Computed values

formula, case, theory, remark, initial-state O 1s core-level binding energy shift relative to the O average in the defect-free film [eV], initial-state O 1s core-level binding energy shift relative to the same atom in the defect-free structure [eV]
amorphous InGaZnO4 with a low mass density of 5.24 g cm⁻³, "O atom (bonded to 2 In and 1 Zn; 2.88 Å from the defect) at an O vacancy (charge 0; the missing O was bonded to 2 In, 1 Ga and 1 Zn; nearest metals Ga at 1.6 Å, Zn at 1.7 Å, In at 2.5 Å, In at 3.2 Å and Ga at 3.8 Å)", r²SCAN, not checked against measurements; a learned potential made the glass; with the core hole its sign may differ, -0.73, -0.10